Computed values

crystal  case  method  remark  electronic reaction energy [eV]  reaction free energy with each gas at 1 bar (200 °C) [eV]  reaction free energy with each gas at 1 bar (300 °C) [eV]  reaction free energy with each gas at 1 bar (400 °C) [eV]
the reaction Co(CH2CHCH2)(CO)3(g) + 3 HCOOH(g) → Co(s) + 9 CO(g) + 11/2 H2(g)  -  rev-vdW-DF2  this method missed its lab check, putting depositions too far uphill  9.81  1.40  -0.03  -1.46
reaction Rh(hfac)(CO)2(g) + 1/2 CH3OH(g) → Rh(s) + 1/2 Hhfac(g) + CF3CHO(g) + 1/4 C2H4(g) + 5/2 CO(g)  Hhfac: hexafluoroacetylacetone (enol), hfac: hexafluoroacetylacetonate  rev-vdW-DF2  this method missed its lab check, putting depositions too far uphill  2.46  0.14  -0.30  -0.73
reaction Cu(hfac)(cod)(g) + 8 O3(g) + 5/2 H2(g) → Cu(s) + cod(g) + 5 CO2(g) + 8 O2(g) + 6 HF(g)  cod: 1,5-cyclooctadiene, hfac: hexafluoroacetylacetonate  rev-vdW-DF2  this method missed its lab check, putting depositions too far uphill  -29.75  -35.64  -36.92  -38.19
the reaction CoH(PF3)4(g) + 2 SiCl4(g) + 7/2 H2(g) → CoSi2(s) + 4 PF3(g) + 8 HCl(g)  -  RPBE//rev-vdW-DF2  this method missed its lab check, putting depositions too far uphill  5.68  1.19  0.32  -0.55